Ba2TeSe3 (space group Immm)
functional: r²SCAN+rVV10
ratio of absorption cross-section to particle volume for a small sphere suspended in water at wavelengths of 400 to 700 nm: 18 μm²/μm³
ratio of absorption cross-section to particle volume for a small sphere suspended in water at wavelengths of 700 to 1350 nm: 1.5 μm²/μm³

monoclinic B1 Mn1 Si1 (space group P21/m, #11)
functional: r2SCAN meta-GGA
ratio of absorption cross-section to particle volume for a small sphere suspended in water at wavelengths of 400 to 700 nm: 7.5 μm²/μm³
ratio of absorption cross-section to particle volume for a small sphere suspended in water at wavelengths of 700 to 1350 nm: 2.9 μm²/μm³

Hf6CoAs2 (space group P-62m)
functional: r2SCAN meta-GGA
ratio of absorption cross-section to particle volume for a small sphere suspended in water at wavelengths of 400 to 700 nm: 14 μm²/μm³
ratio of absorption cross-section to particle volume for a small sphere suspended in water at wavelengths of 700 to 1350 nm: 4.3 μm²/μm³

Sr3In3Ga8 (space group Immm)
functional: r2SCAN meta-GGA
ratio of absorption cross-section to particle volume for a small sphere suspended in water at wavelengths of 400 to 700 nm: 12 μm²/μm³
ratio of absorption cross-section to particle volume for a small sphere suspended in water at wavelengths of 700 to 1350 nm: 4.3 μm²/μm³

monoclinic Ag6 Ga5 In1 (space group C2/m, #12)
functional: r2SCAN meta-GGA
ratio of absorption cross-section to particle volume for a small sphere suspended in water at wavelengths of 400 to 700 nm: 7.9 μm²/μm³
ratio of absorption cross-section to particle volume for a small sphere suspended in water at wavelengths of 700 to 1350 nm: 2.6 μm²/μm³

tetragonal As2 Ni7 Te1 (space group I4/mmm, #139)
functional: r2SCAN meta-GGA
ratio of absorption cross-section to particle volume for a small sphere suspended in water at wavelengths of 400 to 700 nm: 19 μm²/μm³
ratio of absorption cross-section to particle volume for a small sphere suspended in water at wavelengths of 700 to 1350 nm: 6.6 μm²/μm³

rhombohedral C2 K1 Ni1 O6 (space group R-3, #148)
functional: r²SCAN+U
ratio of absorption cross-section to particle volume for a small sphere suspended in water at wavelengths of 400 to 700 nm: 6.1 μm²/μm³
ratio of absorption cross-section to particle volume for a small sphere suspended in water at wavelengths of 700 to 1350 nm: 6.4 μm²/μm³

tetragonal Pd9 Sb2 Sr1 (space group I41/amd, #141)
functional: r2SCAN meta-GGA
ratio of absorption cross-section to particle volume for a small sphere suspended in water at wavelengths of 400 to 700 nm: 19 μm²/μm³
ratio of absorption cross-section to particle volume for a small sphere suspended in water at wavelengths of 700 to 1350 nm: 5.0 μm²/μm³

tetragonal Al6 Nb1 Ti1 (space group P4/mmm, #123)
functional: r2SCAN meta-GGA
ratio of absorption cross-section to particle volume for a small sphere suspended in water at wavelengths of 400 to 700 nm: 8.1 μm²/μm³
ratio of absorption cross-section to particle volume for a small sphere suspended in water at wavelengths of 700 to 1350 nm: 3.4 μm²/μm³

tetragonal B8 Si2 Y5 (space group P4/mbm, #127)
functional: r2SCAN meta-GGA
ratio of absorption cross-section to particle volume for a small sphere suspended in water at wavelengths of 400 to 700 nm: 16 μm²/μm³
ratio of absorption cross-section to particle volume for a small sphere suspended in water at wavelengths of 700 to 1350 nm: 6.8 μm²/μm³

monoclinic ordered Ba0.5Ca0.5Sb2 (space group Pm, #6)
functional: r²SCAN+rVV10
ratio of absorption cross-section to particle volume for a small sphere suspended in water at wavelengths of 400 to 700 nm: 11 μm²/μm³
ratio of absorption cross-section to particle volume for a small sphere suspended in water at wavelengths of 700 to 1350 nm: 3.2 μm²/μm³

tetragonal Au1 Li4 Tl3 (space group P4/mmm, #123)
functional: r2SCAN meta-GGA
ratio of absorption cross-section to particle volume for a small sphere suspended in water at wavelengths of 400 to 700 nm: 10 μm²/μm³
ratio of absorption cross-section to particle volume for a small sphere suspended in water at wavelengths of 700 to 1350 nm: 1.4 μm²/μm³

Ni9AlGe2 (space group P4/mmm)
functional: r2SCAN meta-GGA
ratio of absorption cross-section to particle volume for a small sphere suspended in water at wavelengths of 400 to 700 nm: 17 μm²/μm³
ratio of absorption cross-section to particle volume for a small sphere suspended in water at wavelengths of 700 to 1350 nm: 2.5 μm²/μm³

Sr2Au3Sn (space group Pmm2)
functional: r2SCAN meta-GGA
ratio of absorption cross-section to particle volume for a small sphere suspended in water at wavelengths of 400 to 700 nm: 23 μm²/μm³
ratio of absorption cross-section to particle volume for a small sphere suspended in water at wavelengths of 700 to 1350 nm: 10 μm²/μm³

orthorhombic Mg3 Nb1 Rh4 (space group Pmmm, #47)
functional: r2SCAN meta-GGA
ratio of absorption cross-section to particle volume for a small sphere suspended in water at wavelengths of 400 to 700 nm: 12 μm²/μm³
ratio of absorption cross-section to particle volume for a small sphere suspended in water at wavelengths of 700 to 1350 nm: 4.4 μm²/μm³

hexagonal Sc6 Y1 Zr1 (space group P-6m2, #187)
functional: r2SCAN meta-GGA
ratio of absorption cross-section to particle volume for a small sphere suspended in water at wavelengths of 400 to 700 nm: 17 μm²/μm³
ratio of absorption cross-section to particle volume for a small sphere suspended in water at wavelengths of 700 to 1350 nm: 5.5 μm²/μm³

Ba2Pd6PtGe (space group C2/m)
functional: r2SCAN meta-GGA
ratio of absorption cross-section to particle volume for a small sphere suspended in water at wavelengths of 400 to 700 nm: 16 μm²/μm³
ratio of absorption cross-section to particle volume for a small sphere suspended in water at wavelengths of 700 to 1350 nm: 5.2 μm²/μm³

tetragonal Ca4 Pd3 Sb8 (space group P-4m2, #115)
functional: r²SCAN+rVV10
ratio of absorption cross-section to particle volume for a small sphere suspended in water at wavelengths of 400 to 700 nm: 38 μm²/μm³
ratio of absorption cross-section to particle volume for a small sphere suspended in water at wavelengths of 700 to 1350 nm: 4.4 μm²/μm³

monoclinic ordered ZnGa1.5Al0.5 (space group P21/m, #11)
functional: r2SCAN meta-GGA
ratio of absorption cross-section to particle volume for a small sphere suspended in water at wavelengths of 400 to 700 nm: 6.7 μm²/μm³
ratio of absorption cross-section to particle volume for a small sphere suspended in water at wavelengths of 700 to 1350 nm: 2.5 μm²/μm³

tetragonal C1 Ca1 Ni1 Rh2 (space group P4/mmm, #123)
functional: r2SCAN meta-GGA
ratio of absorption cross-section to particle volume for a small sphere suspended in water at wavelengths of 400 to 700 nm: 18 μm²/μm³
ratio of absorption cross-section to particle volume for a small sphere suspended in water at wavelengths of 700 to 1350 nm: 3.4 μm²/μm³

orthorhombic Rh3 Sc2 Y3 (space group Cmcm, #63)
functional: r2SCAN meta-GGA
ratio of absorption cross-section to particle volume for a small sphere suspended in water at wavelengths of 400 to 700 nm: 15 μm²/μm³
ratio of absorption cross-section to particle volume for a small sphere suspended in water at wavelengths of 700 to 1350 nm: 5.1 μm²/μm³

CaLa2MgRu (space group P4/mmm)
functional: r2SCAN meta-GGA
ratio of absorption cross-section to particle volume for a small sphere suspended in water at wavelengths of 400 to 700 nm: 28 μm²/μm³
ratio of absorption cross-section to particle volume for a small sphere suspended in water at wavelengths of 700 to 1350 nm: 5.6 μm²/μm³

Ag9Zn2Al (space group P4/mmm)
functional: r2SCAN meta-GGA
ratio of absorption cross-section to particle volume for a small sphere suspended in water at wavelengths of 400 to 700 nm: 27 μm²/μm³
ratio of absorption cross-section to particle volume for a small sphere suspended in water at wavelengths of 700 to 1350 nm: 0.94 μm²/μm³

CoRuGaGe (space group F-43m)
functional: r2SCAN meta-GGA
ratio of absorption cross-section to particle volume for a small sphere suspended in water at wavelengths of 400 to 700 nm: 16 μm²/μm³
ratio of absorption cross-section to particle volume for a small sphere suspended in water at wavelengths of 700 to 1350 nm: 5.2 μm²/μm³